DFT results

Formula  System  Method  Remark  out-of-plane internal field E<sub>int</sub> in the film (positive if parallel to the polarization) [MV/cm]
MFM capacitor at V = 0 (film: Pca21 HfO<sub>2</sub> (001), both electrodes: IrO<sub>2</sub> (100) with O termination)  8 cation planes thick, rutile IrO2 strained to fit the film, abrupt single-domain model, polarization counted from cubic fluorite  LDA on r2SCAN+rVV10 geometries  not checked against measurements; the electrode is strained by up to 5.1%; the film became distorted at an interface  -10.0